DFT results

Q: What does rVV10 give for Zr2SSeTe2 (R3m, No. 160) (remark: doubtful: the gap is so narrow that the bands may be inverted)?
A: The hole conductivity effective mass (directional harmonic mean) is 0.514 m_e.